First-principles data

With HSE06, we obtain for B on Si's site next to S on O's site in α-quartz SiO2 (P3221) (charge 0, spin 1/2, about C1 symmetry, nucleus: O with 2 Si at 1.61 Å, 3.19 Å from the atom with the most spin) an a_iso(¹⁷O) of -6.23 MHz, an A_dip(¹⁷O) (A∥ = A_iso + 2A_dip) of -1.89 MHz, an electric quadrupole interaction constant eQV_zz/h of O-17 of -5.53 MHz, an EFG asymmetry parameter η of 0.17, a spin-up minus spin-down electron count in the atom's Voronoi cell of 0.015 electrons and a s-orbital spin population in the atom's PAW sphere of 0.001 electrons. Calculations on an F atom (bonded to 2 Hf of the surface) of reacted HF (split into F (on Hf) and H (on N)) on aminated monoclinic HfO2(001), with 3.8 bridging NH2 and 3.8 bridging OH per nm² (coverage 0.95 per nm²) with r²SCAN on r²SCAN+rVV10 geometries (remark: the surface is metastable, as it has a lower form; other products may be lower) yield a Q_Bader of F (ground state) of -0.77 e, a Bader charge of F with the core hole (hole charge included) of -0.01 e and a Bader electrons gained by the adsorbate upon core-hole creation (overestimates the charge transfer) of 0.25. Calculations on gaseous Co(C2Me2)(CO)2(NO) (name: (2-butyne)dicarbonyl(nitrosyl)cobalt) with ωB97X-D3(BJ) yield a q_Hirshfeld(Co) of 0.03 e, a Hirshfeld charge on the 2-butyne ligand of 0.13 e, a net Hirshfeld charge of each carbonyl (CO) ligand of 0.00 e and a Hirshfeld fragment charge, NO of -0.16 e. Calculations on an N atom (in C6H18N3Ti; bonded to 2 C and Ti; one of 3 alike) of the adsorbed product of the step O-H* + Ti(NMe2)4 → O-Ti(NMe2)3* + HNMe2 on (OH + H)/AlN(10-10) (one Al-OH bond per top Al, one N-H bond per top N) (surface coverage 1.08 nm⁻²) with r²SCAN+rVV10 (remark: the surface is metastable, as it has a lower form; the product may have lower forms) yield a minimum N–C bond length of 1.45 Å, a d_max(N–C) of 1.46 Å, a N–Ti bond length of 1.89 Å and a vertical position with respect to the top non-H surface atom prior to adsorption of 2.3 Å. Calculations on the band of the rock of CH3 bonded to Si (the higher in wavenumber of 2 such; 2 modes per cell) at the reacting site after the step N-H* + SiMe3(NMe2) → N-SiMe2(NMe2)* + CH4 on (0001) face of beta-Si3N4 carrying 6.0 NH2 sites and 6.0 NH sites per nm² (in-plane cell area of 1.5 nm²) with rev-vdW-DF2 (remark: such values missed their lab check in r2SCAN+rVV10; the product may have lower forms) yield an intensity-weighted mean harmonic frequency of 830 1/cm. With DD-RSH-CAM, we obtain for a substitutional Sr impurity at the In site in tetragonal InAlP2 (P-4m2, No. 115) (remark: this method missed its lab check) an ε(2+/0) − Ev of 0.33 eV, an Ec − ε(2+/0) of 2.05 eV, an ε(0/1-) − Ev of 0.50 eV and an Ec − ε(0/1-) of 1.88 eV. Calculations on the band of the Hf-N stretch of N bonded to two C and Hf (3 modes per cell) at the reacting site after the step O-H* + Hf(NEtMe)4 → O-Hf(NEtMe)3* + HNEtMe on dimerized Si(100)-(2×1) slab with one Si–OH and one Si–H bond per dimer (all Si–OH on the same side of the row) (in-plane cell area of 1.2 nm²) with PBEsol (remark: the product may have lower forms) yield an intensity-weighted mean harmonic frequency of 539 1/cm. Calculations on an O atom (neighbours Ga at 1.84 Å (which has 3 O), In at 2.17 Å (6 O), In at 2.19 Å (6 O), Zn at 2.49 Å (5 O); 2.72 Å from the defect) at an O vacancy holding one H (charge 0; as H on metal; the missing O was bonded to 1 In, 1 Ga and 2 Zn; nearest metals Zn at 1.8 Å, Ga at 1.9 Å, Zn at 2.1 Å, In at 2.6 Å and Zn at 3.3 Å) in amorphous 4:2:3 indium-gallium-zinc oxide with r2SCAN (remark: a learned potential made the glass; it may ionize in a larger cell; this form is never the stable one in HSE06) yield a s-orbital spin population in the atom's PAW sphere of 0.008 electrons and a p-orbital spin population in the atom's PAW sphere of 0.035 electrons. Calculations on the gas-phase oxidative addition Rh(C2H4)(acac) + CH4 → RhH(C2H4)(acac)(CH3) (acac: acetylacetonate) with r²SCAN-D4//ωB97X-D3(BJ) (remark: the same calculation in ωB97M-V missed its lab check on activation energies; the saddle lies below the product) yield an activation enthalpy at 298 K relative to the separated reactants on the singlet surface of -36.1 kJ mol⁻¹. Calculations on an In atom (bonded to 5 O; 3.96 Å from the defect) at an O vacancy with one H 2.9 Å away (charge -1; as H on metal; the missing O was bonded to 1 Ga and 2 Zn; the metals nearest to the vacant site are Ga at 1.5 Å, Zn at 1.7 Å, Zn at 1.8 Å, Zn at 2.7 Å and Ga at 3.3 Å) in amorphous In-Ga-Zn oxide (In:Ga:Zn = 1:3:6) with r2SCAN (remark: such values missed their lab check, which had only other elements; a learned potential made the glass; metals trap two of the electrons, and in HSE06 such forms are almost never as stable as charge +1) yield an indium-115 quadrupolar coupling C_Q of 194 MHz and an EFG asymmetry parameter η of 0.73. Calculations on an In atom (with a share of the trapped electrons; neighbours O at 2.13, 2.20, 2.37 and 2.42 Å; nearest metal Zn at 2.82 Å; 5.24 Å from the defect) at interstitial H (charge -1; as a hydroxyl; nearest metals Ga at 2.5 Å, In at 2.7 Å, In at 2.8 Å, In at 3.0 Å and Ga at 3.0 Å) in amorphous 2:3:1 indium-gallium-zinc oxide with r2SCAN (remark: not checked against measurements; a learned potential made the glass; it may ionize in a larger cell; metals trap two of the electrons, and in HSE06 such forms are almost never as stable as charge +1; without the cell's charged background, about 0.2 eV higher per unit of positive charge; with the core hole its sign may differ) yield an In 1s BE shift (initial state only) vs. mean In BE of the defect-free film of 0.12 eV and an initial-state In 1s core-level binding energy shift relative to the same atom in the defect-free structure of 0.12 eV. With ωB97M-V//ωB97X-D3(BJ), we obtain for gaseous YCp2Br (name: bromobis(cyclopentadienyl)yttrium) an energy change of the cation on relaxation from the neutral geometry of -0.29 eV and a ΔE_relax (anion, neutral geometry → anion geometry) of -0.12 eV.